crystal, space group, system, method, remark, mean phonon-defect scattering rate (2 THz) [ns⁻¹], mean phonon-defect scattering rate (3 THz) [ns⁻¹], mean phonon-defect scattering rate (4 THz) [ns⁻¹], mean phonon-defect scattering rate (6 THz) [ns⁻¹], mean phonon-defect scattering rate (8 THz) [ns⁻¹], mean phonon-defect scattering rate (12 THz) [ns⁻¹]
4H-SiC, No. 186, "Ga_Si, 4H polytype, Si(h) site, q = -1, no phonon-carrier scattering, defect concentration 1×10²⁰ cm⁻³", PBEsol (partly with r2SCAN force constants) + T-matrix and Boltzmann transport, "the same calculation in r2SCAN missed its lab check on dopants that give free carriers; the defect's scattering is probably a little low; from a small supercell, whose images affect the defect strongly", 0.25, 2.0, 13, 290, 76, 66